Computed values

[rev-vdW-DF2] Sn2WS6 (C2/m), uniaxial strain ε = -1% along [010]: computed band gap = 0.0 eV
[r2SCAN] AlRh (P213), with the lattice vectors of PdAl: average distance from each atom to its closest neighbor = 2.536 Å, average Rh-site bond length (13 nearest neighbors) = 2.784 Å
[HSE06] FeSc2Mg (P4/mmm), -2% biaxial strain parallel to (001): E_strain = 8.052 meV per atom, average of the two in-plane principal stresses (tension taken as positive) = -3.369 GPa
[HSE06] Cu2GeSSe2 (Cmc21): average volume per atom = 21 Å^3/atom
[LDA] Nb3Sb2 (R-3m), 1 GPa: computed band gap = 0.0 eV
[SevenNet-0 (machine-learned potential)] Ga5IrU (P4/mmm), uniaxial strain ε = +0.5% along [100]: lowest optical-branch frequency at the BZ center (negative for an imaginary mode) = 71.25 cm^-1
[MVS] V3GeSi5 (I4mm): average DOS within approximately ±0.2 eV of the Fermi level = 0.363 states/eV per atom
[PET-OMat-S (machine-learned potential)] AgRb3H4 (Imm2): E_form = -0.1 eV/atom
[r2SCAN] In2PdLu6 (P-62m), with the lattice vectors of Y6PdIn2: average distance from each atom to its closest neighbor = 3.124 Å, average first-shell bond length around the Lu site = 3.452 Å
[PBEsol+DMFT] Ni2CoFe (I4/mmm), +2.4% biaxial strain parallel to (001), zero out-of-plane strain: largest paramagnetic-state d-shell local moment at long times = 2.465 μ_B, maximum instantaneous local moment of a d shell = 2.719 μ_B
[PBEsol] Cu2LuLaO4 (P-3m1) (remark: without LO-TO splitting): maximum zone-center phonon frequency (no LO-TO splitting) = 721 cm^-1
[PBEsol] delafossite AgInO2 (R-3m): stiffness matrix element C33 = 317.0 GPa, stiffness matrix element C44 = 11.20 GPa, Poisson's ratio (Voigt–Reuss–Hill average) = 0.384